Simulation summary

| Crystal | Symmetry | System | Functional | Remark | Result |
|---|---|---|---|---|---|
| 1T-hafnium disulfide | #164 | Cr_Hf, at the chemical-potential limit giving the lowest formation energy, Δμ(Cr) = -2.43 eV, Δμ(Hf) = -5.1 eV (elemental references) | r2SCAN+rVV10 with HSE06 band edges | not checked against measurements | formation energy in the -1 charge state with the Fermi level at the valence band maximum 1.26 eV; midgap formation energy 0.33 eV |
| BN | F-43m | Mg on B's site, in the growth that favours it most, with chemical potentials relative to the elements of -0.85 eV for Mg and -1.6 eV for B | r2SCAN with HSE06 band edges + a polaron self-interaction correction | not converged with the cell's size; not checked against measurements | formation energy in the 0 charge state with the Fermi level at the valence band maximum 6.07 eV |